RbBiCl3F (space group Cm, no. 8); GGA-PBEsol (remark: doubtful); average electron effective mass 0.87 m_e
ordered Mo0.5W0.5O3 (space group P-1, no. 2); BEEF-vdW; average electron effective mass 0.90 m_e
CdZn3S2Se2 (space group R3m, no. 160); r²SCAN+rVV10; average electron effective mass 0.15 m_e
Sr2PdO4 (space group Cmmm, no. 65); WC; average electron effective mass 2.16 m_e
PtGeS (space group P213, no. 198); optB88-vdW; average electron effective mass 0.34 m_e
As4Se5 (space group P21/m, no. 11); HSE06+D3(BJ); average electron effective mass 0.43 m_e
K2SnBrI3 (space group Immm); r²SCAN; average electron effective mass 0.14 m_e
ZnAl2HfO6 (space group R3); GGA-PBEsol; average electron effective mass 0.41 m_e
Na2MgHfTe4 (space group P2/m, no. 10); SCAN+rVV10 (remark: doubtful); average electron effective mass 0.38 m_e
Cs2AgCl7 (space group I4/mmm, no. 139); SCAN; average electron effective mass 0.58 m_e
Pt2S2ClF3 (space group P1, no. 1); r²SCAN+rVV10; average electron effective mass 0.89 m_e
GaAsS4 (space group I-4); HSE; average electron effective mass 0.82 m_e
Cd2ZrO4 (space group Pbam); r²SCAN; average electron effective mass 0.29 m_e
Zr2TaNb5O12 (space group P1); r²SCAN (remark: doubtful); average electron effective mass 2.37 m_e
Ba2Lu2O5 (space group Ima2, no. 46); r²SCAN; average electron effective mass 0.53 m_e
AuCuAl2Te4 (space group I-42m); HISS; average electron effective mass 0.15 m_e
RbAgTe (space group P-6m2, no. 187); HSE; average electron effective mass 0.13 m_e
CsRbCdSnCl6 (space group R3, no. 146); AM05; average electron effective mass 0.35 m_e
La2OS2 (space group P4/nmm, no. 129); r²SCAN; average electron effective mass 0.46 m_e
RbAgSb2S4 (space group C2, no. 5); MS2; average electron effective mass 0.42 m_e
Ca2La2CuAgP4 (space group Cm, no. 8); r²SCAN (remark: doubtful); average electron effective mass 0.60 m_e
MgGeN2 (space group R-3m, no. 166); r²SCAN; average electron effective mass 0.40 m_e
LiNbTeO6 (space group R3, no. 146); GGA-PBEsol; average electron effective mass 0.67 m_e
MgHgZn2Te4 (space group P3m1); LDA; average electron effective mass 0.04 m_e
Sc2H2O2SeS (space group Pm, no. 6); r²SCAN; average electron effective mass 1.94 m_e
BaMgAg2Te2F2 (space group P4mm, no. 99); GGA-PBEsol (remark: doubtful: the gap is so narrow that the bands may be inverted); average electron effective mass 0.06 m_e
InGe2NbO8 (space group I-4m2, no. 119); v2-sregTM; average electron effective mass 1.45 m_e
ZnIn2SnP4 (space group I-42m, no. 121); r²SCAN; average electron effective mass 0.09 m_e
BaSrN6Cl2 (space group Pm, no. 6); GGA-PBEsol; average electron effective mass 1.13 m_e
ordered Mg0.75Hg0.25O (space group P3m1, no. 156); vdW-DF3-opt1 (remark: doubtful: the gap is so narrow that the bands may be inverted); average electron effective mass 0.21 m_e
AuGeAs (space group R3m, no. 160); LDA; average electron effective mass 0.16 m_e
Ba2Cu2STeSe (space group Cm); vdW-DF-cx (remark: doubtful); average electron effective mass 0.54 m_e